Simulation summary

cubic barium dichloride (space group Fm-3m), free carriers (electrons) by HSE06+SOC → thermopower S with 1e+18 carriers/cm³ at 600 K -673 μV/K, thermopower S with 1e+19 carriers/cm³ at 600 K -475 μV/K, thermopower S with 1e+20 carriers/cm³ at 600 K -282 μV/K, thermopower S with 1e+21 carriers/cm³ at 600 K -116 μV/K
orthorhombic LaCoAl4 (space group Pmma), holes in the valence band by r²SCAN+SOC (remark: The undoped crystal's own electrons and holes change the coefficient by 10 μV/K or more up to 10²⁰ per cm³ at 300 K, up to 10²¹ at 600 K and up to 10²¹ at 900 K, and the second set's often at heavier doping and lower temperature too. Those values, of which some even have their sign reversed, hang on the overlap, and on giving electrons and holes the same relaxation time. HSE06 gives these bands no gap) → thermopower S with 1e+18 carriers/cm³ at 600 K -9 μV/K, thermopower S with 1e+19 carriers/cm³ at 600 K -9 μV/K, thermopower S with 1e+20 carriers/cm³ at 600 K -6 μV/K, thermopower S with 1e+21 carriers/cm³ at 600 K 21 μV/K